Computed values

compound, symmetry, method, remark, E_f [eV per atom]
ordered CdS0.6Te0.4, R3m, r²SCAN+SOC, doubtful: it includes the strain energy of another functional's geometry, -0.7